Calculated properties

magnesium oxide, Tc substituting for Mg, charge +3, spin 1, about D4h symmetry, nucleus: Tc with 6 O at 1.93 to 2.01 Å, part of the defect and with the most spin by PBEsol on HSE06 geometries (remark: transition-metal guests' couplings missed their lab check; the orbital term is left out, and may be large) → isotropic ⁹⁹Tc hyperfine coupling a -231 MHz, axial ⁹⁹Tc hyperfine coupling b (A∥ = a + 2b) 63.1 MHz
bare Ru(0001), surface Ru atom (bonded to 9 Ru, and to Al of the adsorbate; level with the adsorbate-free surface's top heavy atom; one of 3 alike) beside the adsorbed product of the step AlMe2* → AlMe* + Me* (earlier: AlMe3 monomer dissociates at its bond to Me), coverage 0.99 per nm² by r²SCAN ΔSCF on r²SCAN+rVV10 geometries (remark: its lab check passed, but had no case like this; one Me had left the Al atom beforehand, which the equation doesn't show; the product may have lower forms) → core-level Ru 3d5/2 binding energy (from the Fermi level, calibrated to one measured line) 279.62 eV, core-level Ru 3d5/2 binding-energy shift (relative to the substrate's own line) -0.38 eV, initial-state part of the Ru 3d5/2 shift (relative to the substrate's own line) -0.37 eV, final-state (screening) part of the Ru 3d5/2 shift (relative to the substrate's own line) -0.01 eV
Co(0001) with 4.8×10¹⁴ cm⁻² Cl adsorbed on the terrace, etch step *CoCl + *Cl → CoCl2(g) (the Co is an adatom, and takes Cl from the terrace), 0.84 nm² cell by r²SCAN+rVV10 (remark: not checked against measurements; a lower path may exist; the saddle may be that of another motion) → activation barrier 0.26 eV, reverse barrier (from the adsorbed products) 0.23 eV
4H-silicon carbide, Mg substituting for Si neighboring Ti substituting for Si, 4H polytype, charge -1, spin 1/2, on the quasi-cubic site of Si and the quasi-cubic site of Si, about C1 symmetry, nucleus: Si with 4 C at 1.85 to 1.89 Å, 1.85 Å from the atom with the most spin, mean of 2 alike by HSE06 (remark: the isotropic part lacks core polarization) → isotropic ²⁹Si hyperfine coupling a 28.4 MHz, axial ²⁹Si hyperfine coupling b (A∥ = a + 2b) 0.52 MHz
hafnium oxide [Pca21], La substituting for Hf neighboring Zr substituting for Hf, charge 0, spin 1/2, about C1 symmetry, nucleus: Hf with 7 O at 2.02 to 2.25 Å, 2.1 Å from the atom with the most spin by PBEsol on HSE06 geometries (remark: a lower, rearranged state exists; the electron may be partly the host's own; the isotropic part lacks core polarization) → isotropic ¹⁷⁷Hf hyperfine coupling a -16.9 MHz, axial ¹⁷⁷Hf hyperfine coupling b (A∥ = a + 2b) -0.71 MHz
reaction Ir(cod)(Cp)* + H* → Ir(cod)* + CpH* on Ir(211) precovered with 5.5 H per nm², 1.82 nm² cell, cod: 1,5-cyclooctadiene by harmonic transition-state theory on optB88-vdW//rev-vdW-DF2 (remark: the same calculation in rev-vdW-DF2 missed its lab check on clean surfaces' barriers; an adsorbate's ring lies on the surface, and has nearly left its metal; the barrier may be far too high, as the path may not begin at the reactant's lowest pose; the path may rise further; the barrier may be too low, as DFT didn't follow the whole path; only an estimate, as no saddle converged; may be too fast, as any rise to the separated fragments isn't counted) → log10 of the forward rate constant in s⁻¹ (200 °C, per site at unit coverages) -1.0, log10 of the forward rate constant in s⁻¹ (300 °C, per site at unit coverages) 1.6, log10 of the forward rate constant in s⁻¹ (400 °C, per site at unit coverages) 3.4
Mo_6 cluster on 1L-MoTe2, lowest form found, unreacted with the surface by HSE06+D3(BJ)//r²SCAN+rVV10 (remark: the same calculation in r2SCAN+rVV10 missed its lab check; rests on an intact structure that is metastable against reacting with the surface; the program warned about an electronic state) → energy to split into adsorbed clusters of 4 and 2 atoms 3.12 eV
lone cobalt adatom on a pseudomorphic Ru monolayer film on Pt(111) by PBEsol (remark: not checked against measurements; the added element's arrangement is assumed) → hopping diffusion barrier in the easiest direction 0.441 eV